Calculated properties

crystal  space group  case  method  remark  result
InAl3N2As2  P3m1  biaxial ε∥ = +1%, (11-20) plane  r2SCAN  -  atomic volume 17.7 Å3/atom
Ti5MoAl2C4  P-3m1  -  optPBE-vdW  -  heat of formation -0.74 eV atom⁻¹
RbCsSc2Te4  P-6m2  -  r2SCAN  -  minimum optical phonon frequency ω_min at the Γ point (imaginary modes negative) 31.36 1/cm; mean clamped-ion dielectric constant 6.905; mean long-wavelength refractive index 2.628
HfZr2CN2  I4mm  -  r2SCAN  -  atomic volume 12.2 Å3/atom
BaSr5SSe3Te2  Cm  uniaxial [100] strain of -1.6%  DD-RSH-CAM  -  calculated min. direct gap 3.392 eV
In3ScO6  R-3  -  PBEsol  -  elastic stiffness c13 125.5 GPa; elastic stiffness c33 204.6 GPa; elastic stiffness c44 63.72 GPa; Poisson's ratio (Voigt–Reuss–Hill average) 0.333; longitudinal sound velocity vl (polycrystalline) 6.185 km s⁻¹; transverse sound velocity vt of the polycrystalline aggregate 3.092 km s⁻¹
CaAu2In  Fm-3m  -  PBEsol  -  heat of formation -0.59 eV atom⁻¹
Pt3Pd  I4/mmm  biaxial ε∥ = +3%, (001) plane  r2SCAN+SOC  -  electronic DOS in a window of about ±0.2 eV centered on the Fermi energy 1.544 states/eV per atom; average electron speed at the Fermi level 2.688 10⁵ m/s; mean in-plane stress σ∥ (positive = tensile) 4.394 GPa
Ba4PBiO  I4mm  -  HSE06  without LO-TO splitting  highest-frequency Γ mode without LO–TO splitting 285 1/cm
Ag2CuSbTe4  I-42m  -  PET-OMAD-S (machine-learned potential)  -  elastic stiffness c44 11.41 GPa; Poisson's ratio (Voigt–Reuss–Hill average) 0.411; longitudinal sound velocity vl (polycrystalline) 3.082 km s⁻¹; transverse sound velocity vt of the polycrystalline aggregate 1.197 km s⁻¹; elastic-constant Debye temperature TD 129.3 K
MgHfPt4Zn2  P4/mmm  constrained to the MgHfRh4Zn2 lattice  r2SCAN  -  electronic DOS in a window of about ±0.2 eV centered on the Fermi energy 0.474 states/eV per atom
MgCd4O5  I-4  -2.25% uniaxial strain along [001], other dimensions held  HSE06  -  mean NN distance 2.068 Å; distance from cadmium to the closest atom in its first coordination shell 2.176 Å; maximum distance from Cd to its first-shell neighbors 2.187 Å
Pt2CuLi  Pmmm  -  HSE06  -  atomic volume 13.6 Å3/atom
VNi  Pm-3m  -  PET-OMat-S (machine-learned potential)  -  atomic volume 12.3 Å3/atom
Sc2HfN  Immm  biaxial ε∥ = +1.2%, (001) plane  PBEsol  -  minimum optical phonon frequency ω_min at the Γ point (imaginary modes negative) 151.6 1/cm
CuAg3  P-6m2  -  EAM (force field)  -  atomic volume 16.1 Å3/atom
Ca3AlO  Pm-3m  -  PBEsol  -  electronic DOS in a window of about ±0.2 eV centered on the Fermi energy 0.715 states/eV per atom
NbPt  P4/mmm  -  MACE-MPA-0 (machine-learned potential)  without LO-TO splitting  highest-frequency Γ mode without LO–TO splitting 175 1/cm
PbZn3Se3Te  Pmm2  -  LDA  -  calculated band gap Eg 0.58 eV
ordered Mg0.25Cd0.75Te  Amm2  -  MS-PBEl  -  heat of formation -0.58 eV atom⁻¹
ZnGa4P4S  R3m  +1.5% biaxial strain in the (11-20) plane, other dimensions held  HSE06  -  calculated band gap Eg 2.24 eV
Ti6BAs2  P-62m  constrained to the Ti6BP2 lattice  r2SCAN  -  electronic DOS in a window of about ±0.2 eV centered on the Fermi energy 0.348 states/eV per atom
RbK2H2F  I4/mmm  +0.75% biaxial strain in the (001) plane  r2SCAN  -  out-of-plane strain normal to (001) -0.271 %
MgHgZnS3  P3m1  -  PBEsol  -  bulk modulus K 64 GPa